First-principles data

1. KIF$_2$ (space group P6$_3$/mmc), ε$_{biax}$ = +1.5% in the (10-10) plane: HSEsol softest optical mode frequency at q = 0 (negative if unstable) -26.07 cm-1
2. Al$_5$NP$_3$As (space group R3m): MS0 hole eff. mass (directional harmonic avg.) 0.380 mₑ
3. PtCuAl$_2$ (space group I-4m2): vdW-DF mean atomic volume 14.7 Å³/atom
4. CsCl-type NiMn: r2SCAN+SOC D(E) averaged from about 0.2 eV below to about 0.2 eV above E$_F$ 0.536 states/eV per atom, largest on-site spin moment 3.855 μB, maximum absolute site-resolved orbital moment m$_{orb}$ 0.047 μB
5. YCu$_4$Zn$_2$ (space group I4/mmm), ε$_{biax}$ = +2.25% in the (001) plane: DFT-r2SCAN (remark: without LO-TO splitting) highest-frequency Γ mode without LO–TO splitting 272 cm-1
6. tetragonal Ga2MoTa2V (space group No. 115): DFT-HSE06 mean atomic volume 15.6 Å³/atom
7. ScInAlN$_3$ (space group P3m1): G0W0+BSE refractive index at λ = 589 nm from the Bethe–Salpeter equation 2.852
8. CdHfAs$_2$ (space group R-3m), using the MgHfAs$_2$ cell parameters: DFT-r2SCAN D(E) averaged from about 0.2 eV below to about 0.2 eV above E$_F$ 0.194 states/eV per atom, average band velocity magnitude at E$_F$ 5.221 10⁵ m/s